{"compound": "reaction Rh(acac)(CO)2(g) + 19/2 O3(g) → Rh(s) + 3 CO2(g) + 4 CO(g) + 19/2 O2(g) + 7/2 H2O(g)", "system": "acac: acetylacetonate", "method": "RPBE//rev-vdW-DF2", "remark": "this method missed its lab check, putting depositions too far uphill", "ΔE_elec of reaction [eV]": -29.96, "reaction free energy ΔG(T = 200 °C, pi = 1 bar for each gas) [eV]": -36.72, "reaction free energy ΔG(T = 300 °C, pi = 1 bar for each gas) [eV]": -38.10, "reaction free energy ΔG(T = 400 °C, pi = 1 bar for each gas) [eV]": -39.45}
{"compound": "reaction Mo(PhEt)2(g) + 32 N2O(g) → Mo(s) + 16 CO2(g) + 10 H2(g) + 32 N2(g)", "system": "PhEt: ethylbenzene", "method": "rev-vdW-DF2", "remark": "this method missed its lab check, putting depositions too far uphill", "ΔE_elec of reaction [eV]": -71.08, "reaction free energy ΔG(T = 200 °C, pi = 1 bar for each gas) [eV]": -91.09, "reaction free energy ΔG(T = 300 °C, pi = 1 bar for each gas) [eV]": -94.59, "reaction free energy ΔG(T = 400 °C, pi = 1 bar for each gas) [eV]": -98.18}
{"compound": "the reaction Ru(EtCp)(dmpd)(g) + 2 CH3OH(g) → Ru(s) + 7 C2H4(g) + 2 CO(g)", "system": "dmpd: 2,4-dimethylpentadienyl", "method": "RPBE//rev-vdW-DF2", "remark": "this method missed its lab check, putting depositions too far uphill", "ΔE_elec of reaction [eV]": 3.70, "reaction free energy ΔG(T = 200 °C, pi = 1 bar for each gas) [eV]": -1.62, "reaction free energy ΔG(T = 300 °C, pi = 1 bar for each gas) [eV]": -2.61, "reaction free energy ΔG(T = 400 °C, pi = 1 bar for each gas) [eV]": -3.58}
{"compound": "reaction 1/2 [IrCl3]2(g) + 3/14 Si3H8(g) → Ir(s) + 9/14 SiHCl3(g) + 15/14 HCl(g)", "method": "rev-vdW-DF2", "remark": "this method missed its lab check, putting depositions too far uphill", "ΔE_elec of reaction [eV]": -3.50, "reaction free energy ΔG(T = 200 °C, pi = 1 bar for each gas) [eV]": -4.07, "reaction free energy ΔG(T = 300 °C, pi = 1 bar for each gas) [eV]": -4.19, "reaction free energy ΔG(T = 400 °C, pi = 1 bar for each gas) [eV]": -4.30}